Simulation summary

According to rev-vdW-DF2//r2SCAN+rVV10, the reaction O-AlMeCl* + O3 → O-AlCl(CH2-OOOH)* (oxidant's insertion; following O-H* + AlMe2Cl → O-AlMeCl* + CH4; the grafted Al is bonded to one O and two OH of the surface) on hydroxylated α-Al2O3(0001) with 15.3 bridging OH/nm² (1.37 nm² surface cell) (remark: not checked against measurements; a barrierless path may exist; one determinant describes ozone poorly) has an activation energy with respect to the adsorbed reactant of 0.55 eV, a TS energy vs. separated reactants of 0.07 eV, an activation energy for the back reaction of 2.16 eV and an overall kinetic barrier (largest cumulative energy climb between any state and a later one) of 0.55 eV. According to ωB97X-D3(BJ), the gas-phase silylation Ta((CH3)3CN)(N(CH3)2)3 + Si2H6 → Ta((CH3)3CN)(N(CH3)2)2(SiH3) + SiH3N(CH3)2 has a S(products) − S(reactants) at 298 K and 1 bar of 36.8 J/(mol K). According to HSE06 (relaxed in HSE06), interstitial O in amorphous In-Ga-Zn oxide (In:Ga:Zn = 3:1:2) (at a site where it rests at charge 0 as a peroxide ion, with O bonded to Zn at 1.99 Å, In at 2.29 Å, In at 2.36 Å, and O bonded to In at 2.15 Å, In at 2.48 Å) (remark: a learned potential made the glass; not checked against measurements, and a related check on crystals missed; the RPA puts such levels lower in energy; one site in one model) has a (0/2-) thermodynamic transition level below the conduction band edge of 0.90 eV. According to r2SCAN on r2SCAN+rVV10 geometries, an N atom (in C12H30N4W; bonded to 2 C and W) of reacted W(NtBu)2(NMe2)2 (split into C10H24N3W (on N and Ta) and C2H6N (on Ta)) on distorted, bare (100) slab of cubic TaN (adsorption density 0.65 nm⁻²) (remark: the thin slab distorts; the surface is metastable, as it has a lower form; other products may be lower) has a N Bader charge (ground state) of -1.23 e. At the rev-vdW-DF2 level, subsurface O_i in W(110) (adsorbate density 10.5 O nm⁻² (6/cell), lowest-energy subsurface position of the weakest-bound atom for depths down to 2.15 Å, remaining adsorbates on the surface) (remark: this method missed its lab check on pure metals) shows a relative energy vs. surface O of 3.71 eV. At the HSE06 (relaxed in HSE06) level, H at an interstitial site in amorphous In-Hf oxide (In:Hf = 5:1 at. ratio) (mean over sites, Fermi level at the conduction band minimum, against ½H2) (remark: a learned potential made the glass; not checked against measurements) shows an E_form, charge state +1 of -0.63 eV and a DFE in charge state -1 (hydride only in charge state -1) of 1.09 eV. At the RPBE//rev-vdW-DF2 level, the reaction Ru(dmbd)(CO)3* → Ru(CH3C(CH)C(CH2)CH3)(CO)3* + H* on Ru(10-15) precovered with 5.9 O per nm² (1.69 nm² cell, dmbd: 2,3-dimethylbutadiene) (remark: the search may have missed a lower arrangement of the layer; the clean surface was searched harder than the layer; it binds differently on the clean surface) shows a transition-state destabilization relative to the clean surface, both energies referenced to the gas (positive = less stable) of 2.50 eV. According to DFT (r2SCAN), a Zn atom (bonded to 4 O; to 5 O without the defect; 2.92 Å from the defect) at an O vacancy (charge +2; the missing O was bonded to 3 In and 1 Zn; nearest metals In at 2.2 Å, In at 2.4 Å, In at 2.4 Å, Zn at 2.9 Å and Ga at 3.5 Å) in amorphous In-Ga-Zn oxide (In:Ga:Zn = 2:1:1) (remark: such values missed their lab check; a learned potential made the glass; includes a lasting rearrangement of the glass) has a C_Q (e²qQ/h) of ⁶⁷Zn of 12.5 MHz and an EFG asymmetry parameter η of 0.84. According to rev-vdW-DF2, the band of the C-C stretch of CH2 bonded to two C (mixed with the rock of CH2 bonded to two C; the 2nd highest in wavenumber of 4 such; one mode per cell) at the reacting site after the step O-H* + Ir(EtCp)(cod) → O-Ir(cod)* + EtCpH (cod = 1,5-cyclooctadiene) on hydroxylated (101) face of α-cristobalite SiO2 with 4.9 OH nm⁻² present as single silanols (cell area 1.6 nm²) (remark: not checked against measurements; the product may have lower forms) has an IR band intensity per simulation cell (electric field along the surface normal) of 14 km/mol. At the r2SCAN-D4/SMD//B3LYP-D4 level, the aqueous reaction HF + H12OSi6 (SMILES O[SiH]1[SiH2][SiH2][SiH2][SiH2][SiH2]1) → SiHF(OH)(SiH2SiH2SiH2SiH2SiH3) (purely implicit solvation in pure water, undissociated molecules at 1 M) (remark: checked against only a few measurements; the continuum hydrates HF too weakly) shows a free-energy change ΔG from reactants to products at 25 °C of -106.6 kJ/mol. According to HISS, Nb on Ge's site in rutile GeO2 [P42/mnm] (net spin 0 μB at charge +1 and 1 μB at charge 0) (remark: such barriers missed their lab check, and real ones can be far lower) has an electron capture barrier E_b (classical, CCD, initial charge state q = +1) of 0.18 eV, a Marcus barrier for electron capture in charge state +1 of 0.18 eV, a classical activation energy for hole capture at charge 0, from the CC diagram of 1.74 eV and a Marcus hole-capture barrier, q = 0 of 1.65 eV. At the collision theory for hard spheres 5 Å across level, the gas-phase ligand exchange Sc(Me-amd)Cp2 + AlCl3 → ScCp2Cl + Al(Me-amd)Cl2 (Me-amd: N,N'-dimethylacetamidinate) (remark: not checked against measurements; no saddle was found, and the real rate may be far lower) shows a log10 k_∞ at 100 °C (upper limit, k_∞ in cm³ molecule⁻¹ s⁻¹) of -9.6, a log10 k_∞ at 200 °C (upper limit, k_∞ in cm³ molecule⁻¹ s⁻¹) of -9.6, a log10 k_∞ at 300 °C (upper limit, k_∞ in cm³ molecule⁻¹ s⁻¹) of -9.5 and a log10 k_∞ at 400 °C (upper limit, k_∞ in cm³ molecule⁻¹ s⁻¹) of -9.5. At the RPBE//r2SCAN+rVV10 level, the ligand transfer F* + Si(CH3)3(NMe2) → NMe2* + SiF(CH3)3, which hands NMe2 to the added Al atom (originally bonded to 5 F) on α-AlF3(01-12) with one added AlF3 unit (1.92 nm² cell) (remark: not checked against measurements; the product has a lower form) shows an overall reaction energy, separated reactants to separated products of 0.54 eV and an energy to desorb the gaseous product of 0.33 eV. At the r2SCAN on r2SCAN+rVV10 geometries level, a C atom (bonded to H and 2 C, and to Si of the surface; one of 2 alike) of intact adsorbed phenol on bare Si(100) slab with p(2×2) dimer buckling (adsorption density 0.85 nm⁻²) shows a C Bader charge (ground state) of -0.57 e, a final-state Bader charge of C, including the core-hole charge of -1.33 e, a screening electrons gained by the adsorbate with the core hole (Bader count, which overstates charge transfer) of 0.39 and an initial-state ΔBE(C 1s) range across like atoms (max − min) of 0.09 eV. At the HSE06 on r2SCAN geometries level, an O atom (bonded to 1 Ga and 3 Zn; to 1 Ga and 2 Zn without the defect; 3.15 Å from the defect) at interstitial H (charge -1; as H on metal; nearest metals Zn at 1.6 Å, Zn at 1.7 Å, Ga at 2.8 Å, Ga at 3.3 Å and Zn at 3.4 Å) in Ga-Zn-O in the amorphous phase (Ga:Zn at. ratio 1:1) (remark: such values missed their lab check; a learned potential made the glass; usually not the lowest form at this charge; includes a lasting rearrangement of the glass; the sign means little, as η is near 1) shows a ¹⁷O QCC (C_Q) of -2.98 MHz. According to RPBE, Al diffusion along the Σ3 (110) twist grain boundary in bcc Mo (remark: the same calculation in r2SCAN missed its lab check) has a Q ∥ [1-12] (incl. any defect formation) of 3.41 eV, a Q ∥ [1-1-1] (incl. any defect formation) of 3.22 eV, a change in diffusion activation energy from bulk to boundary (direction of lowest activation energy) of -0.77 eV and a ΔQ + E_seg for the direction of lowest activation energy, with ΔQ = Q_gb − Q_bulk of -0.74 eV.